RPBE//rev-vdW-DF2 predicts that the reaction MoCl* → Mo* + Cl* on Si-terminated Mo3Si(110) precovered with 5.9 O per nm² (in-plane cell area 1.35 nm²) (remark: the layer rearranges into a higher form than its reference, and a lower one may exist; the barrier may be too high, as the path starts above the reactants' lowest state) has a reverse activation barrier from the separately adsorbed products of 0.33 eV.
RPBE//rev-vdW-DF2 gives the reaction HCOOH* → HCOO* + H* on Ru(10-15) precovered with 1.2 DMBD per nm² (1.69 nm² cell, dmbd: 2,3-dimethylbutadiene) a reverse activation barrier from the separately adsorbed products of 1.68 eV.
RPBE//rev-vdW-DF2 gives Si3H8* → SiH3SiH2SiH2* + H* on Ni/Si-terminated NiSi(111) with 1.3 iPr-amd per nm² (1.54 nm² cell, iPr-amd: N,N'-diisopropylacetamidinate) (remark: getting through the layer probably has a higher barrier) a reverse activation barrier from the separately adsorbed products of 0.83 eV and an energy of the transition state relative to the gas-phase reactant of 0.98 eV.
RPBE//rev-vdW-DF2 predicts that the reaction WCl6* → WCl5* + Cl* on Si-terminated tetragonal WSi2(112) precovered with 4.8 CH3 per nm² (in-plane cell area 1.24 nm²) (remark: an adsorbed state may be short-lived; the barrier may be too high, as the path starts above the reactants' lowest state; the layer rearranges into a higher form than its reference, and a lower one may exist) has a reverse activation barrier from the separately adsorbed products of 0.48 eV.
rev-vdW-DF2 predicts that the reaction CH3* → CH2* + H* on Al-terminated Al3Ti(110) precovered with 8.6 CH3 per nm² (in-plane cell area 1.4 nm²) (remark: this method missed its lab check on clean surfaces' barriers; the surface itself rearranges; the layer rearranges into a lower form than its reference; an adsorbed state may be short-lived; the layer has a lower arrangement that the search missed; the layer is metastable; only an estimate, as no saddle converged) has a reverse activation barrier from the separately adsorbed products of 1.14 eV.
r²SCAN+rVV10//rev-vdW-DF2 predicts that SiH3CH3* → CH3* + SiH3* over CsCl-type RuSi(110) terminated by Ru and Si, Si precoverage 14.4 nm⁻² (in-plane cell area 0.97 nm²) (remark: the same calculation in rev-vdW-DF2 missed its lab check on clean surfaces' barriers; the surface itself rearranges; the layer rearranges into a higher form than its reference, and a lower one may exist) has a reverse activation barrier from the separately adsorbed products of 2.50 eV.
optB88-vdW//rev-vdW-DF2 predicts that the reaction SiH3Cl* → SiH2Cl* + H* on Si-terminated IrSi(011) (axes b < a < c) precovered with 8.9 Cl per nm² (in-plane cell area 1.57 nm²) (remark: the same calculation in rev-vdW-DF2 missed its lab check on clean surfaces' barriers; the layer rearranges into a higher form than its reference, and a lower one may exist; the saddle has no imaginary mode on a rigid slab; DFT didn't follow the whole path) has a reverse activation barrier from the separately adsorbed products of 1.36 eV.
RPBE//rev-vdW-DF2 gives the reaction BH3* → BH2* + H* on Mo(110) precovered with 10.7 O per nm² (1.12 nm² cell) (remark: the layer rearranges into a higher form than its reference, and a lower one may exist; the layer rearranges into a lower form than its reference; the layer has a lower arrangement that the search missed) a reverse activation barrier from the separately adsorbed products of 0.27 eV.
rev-vdW-DF2 gives the reaction Si2H6* → SiH3SiH2* + H* on Si-terminated PtSi(011) (axes b < a < c) precovered with 5.1 F per nm² (in-plane cell area 1.58 nm²) (remark: this method missed its lab check on clean surfaces' barriers) a reverse activation barrier from the separately adsorbed products of 0.31 eV.
rev-vdW-DF2 predicts that the elementary step SiH3Cl* → SiH3* + Cl* on the Co/Si-terminated CoSi(100) surface precovered by 3.2 Me-amd nm⁻² (1.56 nm² cell, Me-amd: N,N'-dimethylacetamidinate) (remark: this method missed its lab check on clean surfaces' barriers; the layer rearranges into a lower form than its reference; the layer has a lower arrangement that the search missed) has a reverse activation barrier from the separately adsorbed products of 1.45 eV.
r²SCAN+rVV10//rev-vdW-DF2 predicts that the surface step AlH(CH3)2(ads) → AlH(CH3)(ads) + CH3(ads) on Al-terminated θ-CuAl2(001) with a preadsorbed hfac coverage of 2.2 nm⁻² (1.83 nm² cell, hfac: hexafluoroacetylacetonate) (remark: the same calculation in rev-vdW-DF2 missed its lab check on clean surfaces' barriers; the layer rearranges into a lower form than its reference; the surface itself rearranges; counts from the reactant's rearranged layer; the search may have missed a lower arrangement of the layer) has a reverse activation barrier from the separately adsorbed products of 0.40 eV.
RPBE//rev-vdW-DF2 predicts that H2* dissociation to 2 H* on Rh(211) + 2.2 hfac/nm² (1.78 nm² cell, hfac: hexafluoroacetylacetonate) (remark: the layer rearranges into a lower form than its reference; the search may have missed a lower arrangement of the layer) has a reverse activation barrier from the separately adsorbed products of 0.72 eV.
RPBE//rev-vdW-DF2 predicts that the reaction Si2H6* → 2 SiH3* on Si-terminated tetragonal MoSi2(112) precovered with 2.4 (CH3)3CN per nm² (in-plane cell area 1.65 nm²) has a reverse activation barrier from the separately adsorbed products of 2.00 eV and an energy of the transition state relative to the gas-phase reactant of 2.44 eV.
optB88-vdW//rev-vdW-DF2 predicts that AlH(CH3)2(ad) → Al(CH3)2(ad) + H(ad) on Al/Sc-terminated Al3Sc(111) precovered with 5.2 × 10¹⁴ I atoms/cm² (in-plane cell area 1.16 nm²) (remark: the same calculation in rev-vdW-DF2 missed its lab check on clean surfaces' barriers; the layer rearranges into a higher form than its reference, and a lower one may exist) has a reverse activation barrier from the separately adsorbed products of 0.32 eV.
r²SCAN+rVV10//rev-vdW-DF2 predicts that the reaction SiH2I2* → SiHI2* + H* on Si-terminated C54-TiSi2(111) precovered with 3.7 N(CH3)2 per nm² (1.36 nm² cell) (remark: the same calculation in rev-vdW-DF2 missed its lab check on clean surfaces' barriers; the layer rearranges into a higher form than its reference, and a lower one may exist) has a reverse activation barrier from the separately adsorbed products of 1.57 eV.
rev-vdW-DF2 predicts that the reaction SiH3Cl* → SiH3* + Cl* on Si-terminated NbSi2(10-12) precovered with 3.9 N(CH3)2 per nm² (1.53 nm² cell) (remark: this method missed its lab check on clean surfaces' barriers; the surface itself rearranges; the layer rearranges into a higher form than its reference, and a lower one may exist; only an estimate, as no saddle converged) has a reverse activation barrier from the separately adsorbed products of 0.96 eV.
optB88-vdW//rev-vdW-DF2 predicts that surface AlH(CH3)2 splitting into AlH(CH3) and CH3, all adsorbed, on Al/Ir-terminated IrAl(110) precovered with 9.8 F per nm² (in-plane cell area 1.02 nm²) (remark: the same calculation in rev-vdW-DF2 missed its lab check on clean surfaces' barriers; the surface itself rearranges; the layer rearranges into a higher form than its reference, and a lower one may exist; an adsorbed state may be short-lived; the layer has a lower arrangement that the search missed; the saddle has no imaginary mode on a rigid slab; the search may have missed a lower arrangement of the layer; may include a further rebuilding of the surface) has a reverse activation barrier from the separately adsorbed products of 0.68 eV.
RPBE//rev-vdW-DF2 gives the reaction Si3H8* → SiH3SiH2* + SiH3* on Ni-terminated δ-Ni2Si(100) (axes b < a < c) precovered with 13.4 Si per nm² (1.05 nm² cell) (remark: the surface itself rearranges) a reverse activation barrier from the separately adsorbed products of 2.36 eV and an energy of the transition state relative to the gas-phase reactant of 1.18 eV.
rev-vdW-DF2 gives the surface reaction SiH4* → SiH3* + H* on silicon-terminated TaSi2(10-12) precovered with 3.9 N(CH3)2/nm² (in-plane cell area 1.53 nm²) (remark: this method missed its lab check on clean surfaces' barriers; the surface itself rearranges; the layer rearranges into a higher form than its reference, and a lower one may exist) a reverse activation barrier from the separately adsorbed products of 0.60 eV.
RPBE//rev-vdW-DF2 gives the elementary step AlH(CH3)2(ads) → Al(CH3)2(ads) + H(ads) on NiAl(110) terminated by both Al and Ni, at a 1-dimethylamino-2-propoxide precoverage of 2.4 nm⁻² (1.64 nm² cell, dmap: 1-dimethylamino-2-propoxide) (remark: the layer rearranges into a higher form than its reference, and a lower one may exist; the layer rearranges into a lower form than its reference; the layer has a lower arrangement that the search missed; only an estimate, as no saddle converged) a reverse activation barrier from the separately adsorbed products of 0.79 eV.
rev-vdW-DF2 gives AlH(CH3)2(a) → Al(CH3)2(a) + H(a) on Al-terminated Al3Ta(110) predosed to a coverage of 17.9 Ta atoms/nm² (in-plane cell area 1.4 nm²) (remark: this method missed its lab check on clean surfaces' barriers) a reverse activation barrier from the separately adsorbed products of 0.82 eV, an energy of the transition state relative to the gas-phase reactant of -3.38 eV and an energy of the transition state less that on the clean surface, both relative to the gas of -2.13 eV.